TaSi2 (space group P3212), Cr_Si defect, on 1 of 18 sublattice sites
functional: mBEEF
remark: doubtful: it includes the strain energy of another functional's geometry
substitution energy: 1.59 eV

Zr3S4Te2 (space group P3m1)
functional: HSE06+D3(BJ)
density of states within about 0.4 eV of the Fermi level: 0.176 states/eV per atom